tetragonal NiV [P4/mmm] by PET-OMat-S (machine-learned potential) -> formation energy per atom -0.19 eV per atom
tetragonal Pt₂ScSi₂ [I4/mmm] by WC -> density of states within about 0.2 eV of the Fermi energy 0.616 states/eV per atom
trigonal VNbTa₃N₅ [P3m1] by HISS -> atomic volume 10.1 Å3/atom
rhombohedral YSbO₃ [R3m] by r2SCAN -> electron effective mass m* 0.67 m_0
rhombohedral CrMo₃Hf₂ [R-3m] by HSEsol+SOC -> atomic volume 16.6 Å3/atom
tetragonal TaLaAs [P4/nmm], on the lattice of LaZrAs by r2SCAN -> average nearest-neighbor distance 2.915 Å, average nearest-neighbor distance at the 8-coordinate Ta site 2.887 Å
monoclinic Au₂RbKCs₂P₂ [Pm] by PBEsol (remark: doubtful) -> electron effective mass m* 0.36 m_0
AlInGaBAs4 [Pm] by PET-MAD-S 1.6 (machine-learned potential) -> atomic volume 21.5 Å3/atom